Simulation summary

When an O atom (bonded to 3 In and 1 Zn; 3.51 Å from the defect) at an O vacancy holding one H (charge -1; as H on metal; the missing O was bonded to 2 In and 1 Ga; nearest metals In at 1.6 Å, In at 2.0 Å, In at 2.9 Å, In at 3.5 Å and Ga at 3.5 Å) in underdense amorphous InGaZnO4 of density 5.24 g/cm³ is calculated with HSE06 on r2SCAN geometries (remark: such values missed their lab check; a learned potential made the glass; metals trap two of the electrons, and in HSE06 such forms are almost never as stable as charge +1), the ¹⁷O NMR quadrupolar coupling parameter C_Q is 2.10 MHz.